La₃GdO [Pm3̄m]; r2SCAN; net moment: 0.0 μB/atom
Ti₄CN₃ [R3̄m]; r2SCAN+rVV10; density: 5.31 g/cm³; energy above competing phases: 11 meV/atom; cohesive energy: 7.01 eV/atom; states at Fermi level: 0.34 per eV per atom
Ni₃₄Ti₃O₄₀ [I4/mmm]; Boltzmann equation in r2SCAN+U (remark: without scattering by spins); mean lattice thermal conductivity in r2SCAN+U at 300 K: 15.5 W/(m K)
Nb3Mo5 [Im-3m], gap: HSE06; an index that was given by hand (remark: with an index that was given by hand); mask's difference in best focus between two pitches: 9.4 nm; thickness for an optical density of 3 at 193 nm: 36 nm; contrast of the mask's dense lines: 91.3 %; film's refractive index n at 193 nm: 1.60; film's extinction coefficient k at 193 nm: 2.95